Task: estimate the r²SCAN+rVV10 result for m-phase HfO₂ (P21/c) with a cerium content of 6.25% of all cations (in-plane lattice fixed to the polar phase's (001) plane at -3% biaxial strain, most stable orientation of this phase, one Hf₃₀Ce₂O₆₄ special quasirandom structure).
Answer: mean Ce charge state from Bader partitioning, positive for electron loss 2.40 e, mean Hf charge state from Bader partitioning, positive for electron loss 2.71 e and mean O charge state from Bader partitioning, positive for electron loss -1.34 e

Q: What does r²SCAN+rVV10 give for Ce-alloyed polar Pca2₁ Hf₀.₅Zr₀.₅O₂ with Ce on 6.25% of cation sites ((111)-oriented film at 0% biaxial strain, single Hf₁₅Zr₁₅Ce₂O₆₄ special quasirandom structure)?
A: The mean Ce charge state from Bader partitioning, positive for electron loss is 2.41 e, the mean Hf charge state from Bader partitioning, positive for electron loss is 2.73 e, the mean Zr charge state from Bader partitioning, positive for electron loss is 2.69 e and the mean O charge state from Bader partitioning, positive for electron loss is -1.35 e.